DFT results

formula & symmetry & method & remark & result & observed \\
\hline
Sc2CoGe6 & Cmce & r2SCAN meta-GGA & - & formation energy -0.43 eV per atom & - \\
Ti4Fe5Sb4 & P-43m & r2SCAN meta-GGA & the magnetic order is undecided & largest atomic moment 2.65 μB; magnetisation 0.28 T; size of the spin polarisation at Fermi level 49 %; lead of parallel spins over the best other order -1 meV per magnetic atom & - \\
Ta2W5 & C2/m & r2SCAN meta-GGA & - & shear modulus 121 GPa; Young's modulus 317 GPa & - \\
Co2SeS3 & P21 & the study of a magnetic slab (r2SCAN) & - & rise of the most magnetic element's moment at the face 0.01 μB & - \\
ThCuAu8 & Cmcm & r2SCAN meta-GGA & - & bulk modulus 134 GPa & - \\
marcasite-type nickel diantimonide & - & r2SCAN meta-GGA & - & density 7.92 g/cm³; energy above competing phases -22 meV/atom; cohesive energy 3.44 eV/atom; states at Fermi level 0.42 per eV per atom & density = 7.984 g/cm³ (marcasite, 298 K) \\
LiSi2P3(110) & Cmc2_1 & r2SCAN meta-GGA & - & ionization potential 5.32 eV & - \\
AgIn3As2Se2 & P-4m2 & r2SCAN+rVV10 & - & net magnetic moment 0.00 μB per atom & - \\